With PBEsol, we obtain for Sr₂ZrSnO₆ (#14) a mean electron mass of 0.57 electron masses.
Calculations on CaIn₂GeCl₆ (#146) with MS2 yield a mean electron mass of 0.90 electron masses.
Calculations on Ga₇N₂P₅ (#119) with LAK yield a mean electron mass of 0.15 electron masses.
With TASK, we obtain for BiN₂F₅ (#71) a mean electron mass of 1.76 electron masses.
Calculations on C₁₈H₁₀S₄ (#2) (8 GPa) with SCC-DFTB+LJ (tight binding) yield a mean electron mass of 0.88 electron masses.
Measurements on unstrained TiO2 (anatase, I41/amd) find an electron mass of 1 m_e (smallest effective mass, slightly oxygen-deficient). With PBEsol, we obtain for TiO2(B) (C2/m) (+4.5% shear strain between [001] and [010]) a mean electron mass of 2.02 electron masses.
Calculations on C₂H₆Se₆ (#14) (uniaxial strain ε = -1.5% along [010]) with HSE06+D3 yield a mean electron mass of 1.78 electron masses.
With rev-vdW-DF2, we obtain for Mo₄SeTe₇ (#6) (remark: doubtful) a mean electron mass of 0.53 electron masses.